| crystal | symmetry | case | method | remark | result |
|---|---|---|---|---|---|
| CaH2O2 | P-3m1 | neutral O vacancy, 45-atom cell, from the pure elements | GGA-PBEsol | - | E_form 4.14 eV |
| NiWO4 | P2/c | Sb substituting for Ni, 1 in 4 | r²SCAN | not the ground state; doubtful | substitution energy E_sub 2.21 eV |
| A15 Nb3Ge | #223 | Na_Nb defect, 1 out of 24 | r2SCAN+SOC | - | substitution energy E_sub 2.17 eV |
| W3GeSi5 | #107 | - | HISS | - | calculated energy gap 0.00 eV |